Within r2SCAN+rVV10, a Ru atom (bonded to 4 O, and to O of the surface) of intact adsorbed RuO4 on bare, unpassivated (001) surface of the monoclinic polymorph of HfO2 (coverage 0.95 per nm²) (remark: the surface is metastable, as it has a lower form; a bond of the surface opens) is found to have a distance from Ru to its nearest bonded O neighbour of 1.64 angstrom, a largest bonded Ru–O distance of 1.94 angstrom, a Ru–O bond length to the surface of 1.92 angstrom and a Δz above the uppermost heavy atom of the adsorbate-free surface of 1.0 angstrom.